Simulation summary

According to HSE06, Zn3InAlS6 (space group R3) has a density of 3.668 g/cm³, a mean distance to the nearest neighbour of 2.298 Å, a lattice constant a of 6.665 Å, a lattice constant c of 18.72 Å and a mean distance from the S site to its first shell of neighbours of 2.365 Å. At the HSE06 level, rhombohedral CoRh3P4S4 (space group R3) shows a density of 5.956 g/cm³, a mean distance to the nearest neighbour of 2.192 Å, a lattice constant a of 7.878 Å, a lattice constant c of 9.645 Å and a mean distance from the P site to its 4 nearest neighbours of 2.271 Å.